hexagonal Cu6AuSi (P-6m2) by r2SCAN meta-GGA → states at the Fermi level per eV per atom of its element (Cu 3d) 0.10, states at the Fermi level per eV per atom of its element (Au 5d) 0.075, states at the Fermi level per eV per atom of its element (Si 3p) 0.46
monoclinic ZrTi3Nb3 (P21/m) by r2SCAN meta-GGA → states at the Fermi level per eV per atom of its element (Zr 4d) 0.91, states at the Fermi level per eV per atom of its element (Ti 3d) 1.20, states at the Fermi level per eV per atom of its element (Nb 4d) 1.07
tetragonal Au5ZnBi (P4/mmm) by r2SCAN meta-GGA → states at the Fermi level per eV per atom of its element (Au 5d) 0.080, states at the Fermi level per eV per atom of its element (Zn 3d) 0.003, states at the Fermi level per eV per atom of its element (Bi 6s) 0.014, states at the Fermi level per eV per atom of its element (Bi 6p) 0.55
La3AgGa2 (P4/mmm) by r2SCAN meta-GGA → states at the Fermi level per eV per atom of its element (La 5d) 0.94, states at the Fermi level per eV per atom of its element (La 4f) 0.099, states at the Fermi level per eV per atom of its element (Ag 4d) 0.061, states at the Fermi level per eV per atom of its element (Ga 4s) 0.038, states at the Fermi level per eV per atom of its element (Ga 4p) 0.48
Hf2Ir3Al9 (Cmcm) by r2SCAN meta-GGA → states at the Fermi level per eV per atom of its element (Hf 5d) 0.30, states at the Fermi level per eV per atom of its element (Ir 5d) 0.064, states at the Fermi level per eV per atom of its element (Al 3p) 0.034
MgNiRuIn (F-43m) by r2SCAN meta-GGA → states at the Fermi level per eV per atom of its element (Ni 3d) 0.46, states at the Fermi level per eV per atom of its element (Ru 4d) 0.92, states at the Fermi level per eV per atom of its element (In 5s) 0.037, states at the Fermi level per eV per atom of its element (In 5p) 0.17
Ir2Cu2Zn5 (P-1) by r2SCAN meta-GGA → states at the Fermi level per eV per atom of its element (Ir 5d) 0.38, states at the Fermi level per eV per atom of its element (Cu 3d) 0.085, states at the Fermi level per eV per atom of its element (Zn 3d) 0.010
Sr2Pd6AlSi (C2/m) by r2SCAN meta-GGA → states at the Fermi level per eV per atom of its element (Sr 4d) 0.19, states at the Fermi level per eV per atom of its element (Pd 4d) 0.16, states at the Fermi level per eV per atom of its element (Al 3p) 0.41, states at the Fermi level per eV per atom of its element (Si 3p) 0.54
trigonal TaHS (P-3m1) by r2SCAN+rVV10 → states at the Fermi level per eV per atom of its element (Ta 5d) 0.34, states at the Fermi level per eV per atom of its element (H 1s) 0.00, states at the Fermi level per eV per atom of its element (S 3p) 0.025
CaNiCuAl (R3m) by r2SCAN meta-GGA → states at the Fermi level per eV per atom of its element (Ca 3d) 0.28, states at the Fermi level per eV per atom of its element (Ni 3d) 0.49, states at the Fermi level per eV per atom of its element (Cu 3d) 0.11, states at the Fermi level per eV per atom of its element (Al 3p) 0.73
hexagonal Ti6RhP2 (P-62m) by r2SCAN meta-GGA → states at the Fermi level per eV per atom of its element (Ti 3d) 1.15, states at the Fermi level per eV per atom of its element (Rh 4d) 0.26, states at the Fermi level per eV per atom of its element (P 3p) 0.069
monoclinic La4PtAl (P21/m) by r2SCAN meta-GGA → states at the Fermi level per eV per atom of its element (La 5d) 1.03, states at the Fermi level per eV per atom of its element (La 4f) 0.11, states at the Fermi level per eV per atom of its element (Pt 5d) 0.18, states at the Fermi level per eV per atom of its element (Al 3p) 0.40